DFT results

compound & space group & functional & result & measured \\
\hline
Ta2O5 & C2/m, #12 & r²SCAN shifted to the HSE06 gap & RI (long-wavelength limit) 1.86; high-frequency relative permittivity 3.45; refractive index at a wavelength of 589 nm 1.90; zero-frequency electronic birefringence Δn(0) 0.141; Δn at 589 nm 0.150; V_d 30 & Ta2O5 (phase not stated): refractive index = 2.24 (single crystal, at 514.5 nm), electronic permittivity = 4.84 (refractive index squared) \\
C10H8N4O2 & P-1, #2 & r²SCAN+rVV10 & enthalpy of formation 0.06 eV per atom & - \\
Pd3Sn2Te2 & P2_1/c, #14 & DFT (r2SCAN) & number of 5s electrons per tellurium atom in filled states 1.8; E_F-referenced center of mass of the occupied Te 5s partial DOS -11.85 eV; number of 5p electrons per tellurium atom in filled states 4.2; E_F-referenced center of mass of the occupied Te 5p partial DOS -3.61 eV & - \\
pyrochlore Mn2In2O7 & - & hybrid DFT (HSE06) & largest absolute integrated magnetization in any Mn atomic sphere 2.69 Bohr magnetons & - \\